Simulation summary

At the DFT-HSE06 level, MnFe2Ni2 [P4/mmm] shows a magnetic moment per atom of 2.31 Bohr magnetons per atom. According to HSE03, the ScTi₄In₅ (110) surface [#123] (8.5 Å film) has a vacuum work function of 3.94 eV. According to OFR2, Co₂Ga₂Ge [#164] has a DOS within ~0.2 eV of EF of 0.663 states/eV per atom. At the SCAN+rVV10 level, a neutral Os vacancy in VOs [Pm-3m] (32-atom cell) shows a DOS within ~0.4 eV of EF of 0.826 states/eV per atom, a spin polarization near the Fermi level of 43.13 %, a net magnetic moment of the simulation cell (spin only) of 10.71 μB and a maximum spin magnetic moment on a single atom of 0.973 μB. At the optB86b-vdW level, scandium incorporated on the silver sublattice in chalcopyrite silver aluminum disulfide (1 in 8) (remark: doubtful: the moment doesn't fit the electron count, so bands are partly filled on this k-mesh) shows a net magnetic moment of the simulation cell (spin only) of 1.766 μB and a maximum spin magnetic moment on a single atom of 0.808 μB. According to PET-MAD-S 1.6 (machine-learned potential), the (110) surface of RuRhAlSi [F-43m] (6.2 Å film) has a surface energy of 2.01 J/m2. According to DFT-r2SCAN, IrNiPd₄ [#38] has a Pd–neighbour distance averaged over the 12 closest atoms of 2.732 angstrom. At the TM level, the CoPdP (100) surface [#129] (3.6 Å film) (remark: doubtful) shows a vacuum work function of 4.81 eV.